DFT results

1. monoclinic ordered Hf0.25Zr0.25Ti0.5O2 [Pm, no. 6], uniaxial [010] strain of +3%, laterally clamped: WC (remark: doubtful) orientationally averaged effective hole mass (harmonic average) 2.140 m0
2. BaSrTi2O6 [Pm], +3% uniaxial strain along [100], other dimensions held: LDA+U (remark: doubtful) orientationally averaged effective hole mass (harmonic average) 1.259 m0